First-principles data

According to N12, rhombohedral CoSnCl6 (cobalt tin chloride) (space group R-3, No. 148) has an electron effective mass of 2.52 m0.